Computed values

formula & symmetry & case & theory & calculated widest band gap in the vicinity of the Fermi level [eV] & calculated HOMO-LUMO gap [eV] & total spin moment per cell [μ_B] & largest single-site spin moment (m$_{max}$) [μ_B] \\
\hline
manganese gallate & I$\bar{4}$ & neutral O-site vacancy (V$_{O}$), 35-atom cell & HSE06 & 3.024 & 3.024 & 25 & 4.557 \\